- rhombohedral indium gallium zinc oxide [R3m], magnesium interstitial defect (Mg_i), ordered host, defect charge +2, carrier scattering of phonons omitted, direction-averaged: PBEsol (partly with r2SCAN force constants) + T-matrix and Boltzmann transport (remark: the same calculation in r2SCAN missed its lab check on dopants that give free carriers; the defect's scattering is probably a little low; the real, disordered material conducts heat much less well) threshold defect concentration (lowering the lattice thermal conductivity at 300 K by 10%) 3e+19 cm⁻³, threshold defect concentration (lowering the lattice thermal conductivity at 300 K by 50%) 7.1e+20 cm⁻³